GaNi (#191) | phonons alone in r2SCAN, at 300 K | r2SCAN electron mean free path at 300 K: 16.8 nm